When BiIrO4 [P21/c] is calculated with r2SCAN+DMFT at 600 K, paramagnetic, the mass enhancement by DMFT is 1.32, the electronic heat capacity coefficient γ by DMFT, per formula unit is 13.3 mJ/(mol K²), the largest instantaneous local moment along one axis by DMFT is 1.48 μB, the paramagnet's largest lasting local moment along one axis by DMFT is 0.34 μB and the paramagnet's gap by DMFT is 0.0 eV.

When LiIr2O6 [P321] is calculated with PBEsol+DMFT at 600 K, paramagnetic, the mass enhancement by DMFT is 1.18, the electronic heat capacity coefficient γ by DMFT, per formula unit is 18.6 mJ/(mol K²), the largest instantaneous local moment along one axis by DMFT is 1.55 μB, the paramagnet's largest lasting local moment along one axis by DMFT is 0.20 μB and the paramagnet's gap by DMFT is 0.0 eV.

We ran r2SCAN+DMFT at 600 K, paramagnetic on Nb3N2 [R-3c] and found that its mass enhancement by DMFT is 1.09, its electronic heat capacity coefficient γ by DMFT, per formula unit is 6.2 mJ/(mol K²), its instantaneous local moment by DMFT is 1.639 μB, its lasting local moment by DMFT is 0.05 μB and its paramagnet's gap by DMFT is 0.0 eV.

When V2Cr2C3 [No. 63] (double counting: fixed, bands: pbesol, kelvin: 600) is calculated with PBEsol+DMFT at 600 K with a fixed double counting, paramagnetic, the mass enhancement by DMFT is 1.29, the electronic heat capacity coefficient γ by DMFT, per formula unit is 14.4 mJ/(mol K²), the lasting local moment by DMFT is 0.25 μB and the instantaneous local moment by DMFT is 1.945 μB.

We ran PBEsol+DMFT at 600 K, paramagnetic on Li2Ta3N5 [C2/m] and found that its mass enhancement by DMFT is 1.05, its electronic heat capacity coefficient γ by DMFT, per formula unit is 3.7 mJ/(mol K²), its instantaneous local moment by DMFT is 1.515 μB, its lasting local moment by DMFT is 0.06 μB and its paramagnet's gap by DMFT is 0.0 eV.

When Ti2GaN [P63/mmc] is calculated with PBEsol+DMFT at 600 K, paramagnetic, the mass enhancement by DMFT is 1.17, the electronic heat capacity coefficient γ by DMFT, per formula unit is 5.1 mJ/(mol K²), the instantaneous local moment by DMFT is 1.535 μB, the lasting local moment by DMFT is 0.07 μB and the paramagnet's gap by DMFT is 0.0 eV.

When La2TiN3 [No. 15] is calculated with r2SCAN+DMFT at 600 K, paramagnetic, the mass enhancement by DMFT is 1.02, the electronic heat capacity coefficient γ by DMFT, per formula unit is 4.2 mJ/(mol K²), the instantaneous local moment by DMFT is 1.344 μB, the lasting local moment by DMFT is 0.03 μB and the paramagnet's gap by DMFT is 0.0 eV.

We ran r2SCAN+DMFT at 600 K, paramagnetic on Sc2TiN3 [I4/mmm] and found that its mass enhancement by DMFT is 1.12, its electronic heat capacity coefficient γ by DMFT, per formula unit is 3.4 mJ/(mol K²), its instantaneous local moment by DMFT is 1.359 μB, its lasting local moment by DMFT is 0.10 μB and its paramagnet's gap by DMFT is 0.0 eV.